Calculated properties

CGeMoSn (R3m), same cell size and shape as GeVCSn | r²SCAN+rVV10 | DOS within ~0.2 eV of E$_F$ 0.812 states/eV per atom | mean Fermi speed 4.041 10⁵ m/s